Calculated properties

Formula	Symmetry	Case	Functional	Remark	Result
orthorhombic Mn5Ni	Amm2	uniaxial strain ε = +1% along [010]	optB88-vdW	-	density of electronic states g(E) within roughly 0.2 eV on either side of the Fermi level 1.344 states/eV per atom
orthorhombic Hf3Pt5	Pbam	-	HSE06 hybrid DFT	-	ΔEf -1.19 eV atom⁻¹
monoclinic AuCl3	P2_1/c	under biaxial strain of +1% in the (001) plane	r2SCAN+rVV10	-	computed band gap Eg 1.41 eV
CsHg2P	I41/amd	-	SOGGA11	-	density of electronic states g(E) within roughly 0.2 eV on either side of the Fermi level 0.383 states/eV per atom
tetragonal FeGe2	P4/mmm	spin-paired calculation	MS0	-	volume per atom 14.0 Å³ per atom
monoclinic C2N4O4S3	C2/c	at 4.5 GPa	SCAN+rVV10	-	hole effective mass (harmonic mean over directions) 1.913 m_e
AgBi2S3Cl	P21/m	-1% biaxial strain in the (001) plane	rSCAN	-	electron band mass 0.33 m_e
Ca2CdO3	C2/c	-	DFT (PBEsol)	doubtful	hole effective mass (harmonic mean over directions) 1.585 m_e
tetragonal Ge2Hf	I4/mmm	-	DFT (PBEsol)	-	ΔEf -0.35 eV atom⁻¹
trigonal Nb2O6Sr	P-31m	under biaxial strain of -2.4% in the (0001) plane	r2SCAN meta-GGA	-	average of the two in-plane principal stresses (tension taken as positive) -7.774 GPa
C8H6I4	P-1	at 1.5 GPa	r2SCAN+D3(BJ)	-	lattice constant a 4.235 Å; b-axis length 7.527 Å; lattice parameter c 9.043 Å; ρ 3.693 g/cm³; average nearest-neighbour interatomic distance 1.388 Å; shortest bond length from H to its first coordination sphere 1.082 Å
monoclinic AgS2Y	C2/m	-	DFT (PBEsol)	-	transverse acoustic velocity vT in polycrystalline form 2.150 km s⁻¹; elastic-constant Debye temperature TD 255.2 K
Mg4RhCu2Ag	R-3m	-	DFT (PBEsol)	-	volume per atom 15.6 Å³ per atom
monoclinic AgGaOS	Pc	P1 chemical order, 50% hetero-pairs	GW (G0W0@r2SCAN)	doubtful	optical constant k at λ = 589 nm 0.027
orthorhombic InPtSr	Pnma	-	DFT-LDA	doubtful: it includes the strain energy of another functional's geometry	ΔEf -0.79 eV atom⁻¹
tetragonal Nb2Rh3	I4/mmm	-	TM	doubtful: it includes the strain energy of another functional's geometry	ΔEf -0.35 eV atom⁻¹
famatinite-type In0.75Ga0.25As	-	-	HSE06 hybrid DFT	-	volume per atom 26.9 Å³ per atom
monoclinic PdSi3Zr3	C2/m	under biaxial strain of +3% in the (001) plane	PET-OMAD-S (machine-learned potential)	-	volume per atom 17.5 Å³ per atom
monoclinic Al3CoTi4	Cm	under biaxial strain of +0.5% in the (001) plane	HSE06 hybrid DFT	-	computed band gap Eg 0.00 eV
C18H12N4	P-1	-	HISS	-	computed band gap Eg 2.60 eV
YTeS	Cm	-	B1WC	-	computed band gap Eg 1.94 eV
triclinic AgAl2CuTe4	P1	under biaxial strain of +3% in the (001) plane	HSE06 hybrid DFT	-	computed smallest valence-to-conduction band gap at the same k-point 0.715 eV; E_strain 12.80 meV atom⁻¹; average of the two in-plane principal stresses (tension taken as positive) 2.318 GPa
LaErAg2Si2	P-3m1	-	r2SCAN meta-GGA	-	volume per atom 22.0 Å³ per atom
Cu2InGaS4	I-42m	at 1.5 GPa	mBJ	-	computed smallest valence-to-conduction band gap at the same k-point 0.990 eV